Calculated properties

Crystal & Space group & Case & Functional & Remark & Result & observed \\
\hline
Hf2TaSi2 & P4/mbm, #127 & (100) surface, 10.2 Å thick film & r2SCAN+rVV10 & - & calculated bandgap 0.00 eV & - \\
InGaAlP3 & P21, #4 & neutral gallium vacancy (V(Ga)), 24-atom supercell, referenced to the pure elements & LDA & doubtful: it includes the strain energy of another functional's geometry & formation energy 4.43 eV & - \\
ordered Hg0.5Zn0.5O & R-3m, #166 & (10-10) surface, 3.7 Å thick film & PBEsol & - & surface energy 1.07 J m-2 & - \\
In3BiTe4 & I4/mmm & neutral Bi-on-Te antisite (next to 1 Bi and 5 In), 32-atom cell, from the pure elements & r2SCAN & - & formation energy 0.63 eV & - \\
CoPO4 & Pnma, #62 & phosphorus-site arsenic (As(P)), dopant: As, 25% & PBEsol+DMFT & not the ground state & maximum PM-phase persistent d-shell moment 3.744 μB; largest instantaneous d-shell moment m_inst 3.772 μB & - \\
Mn2FeGaC & P4/mmm & neutral Fe-on-Ga antisite, 30-atom cell, from the pure elements & PBEsol & - & formation energy 1.71 eV & - \\
EuAgP & P63/mmc, #194 & neutral nitrogen in an interstitial position (N(i)), supercell size: 24 atoms & HSE06 & - & spin polarization around the Fermi energy 80.63 %; total magnetic moment per cell 55.15 μB; largest single-site spin moment (m_max) 6.929 μB & - \\
LiAuS2 & C2/m, #12 & - & PBEsol & - & Hill shear modulus 18.34 GPa; Young's modulus (Voigt–Reuss–Hill average) 48.49 GPa; Poisson's ratio (Voigt–Reuss–Hill average) 0.322 & - \\
Ta2O5 & Cmmm, #65 & - & HSE06 & - & calculated widest gap in the density of states around E_F 3.680 eV; calculated E_gap (HOMO-LUMO) 3.680 eV & Ta2O5 (phase not stated): band gap 3.9 eV \\
Ca2Pt3PdAl4 & P-4m2, #115 & platinum-site silver (Ag(Pt)) (4-fold site), 1 in every 12 substituted & r2SCAN+SOC & - & electronic DOS in a window of about ±0.4 eV centered on the Fermi energy 0.460 states/eV per atom & - \\
BaSr5O6 & C2/m, #12 & (010) surface, 5.5 Å thick film & SevenNet-l3i5 (machine-learned potential) & - & surface energy 1.34 J m-2 & - \\
GeC & P2/m, #10 & freestanding sheet, 1-layer slab & HSE06+D3(BJ) & - & VBM depth below vacuum 4.71 eV & - \\
ZrWTi3C5 & R3m, #160 & zirconium-site lutetium (Lu(Zr)), 1 in every 4 substituted & r2SCAN & - & unit-cell parameter a 3.118 Å; c 38.36 Å; average distance from the dopant site to its 6 nearest neighbors 2.323 Å; relative change in volume per atom 0.322 % & - \\
WPd12In3 & P4/mmm, #123 & - & PBEsol & - & electronic DOS in a window of about ±0.4 eV centered on the Fermi energy 0.537 states/eV per atom & - \\
CoPt8 & I4/mmm, #139 & (100) surface, 4.1 Å thick film & vdW-DF2 & doubtful & spin polarization around the Fermi energy -36.23 % & - \\
Mg2Co4As3P & Amm2, #38 & - & MACE-MPA-0 (machine-learned potential) & - & highest Gamma-point phonon wavenumber of the calculated cell 350.1 cm⁻¹; ΔE_mix vs. I4/mmm MgCo2P2 and I4/mmm MgCo2As2 2.940 meV/atom & - \\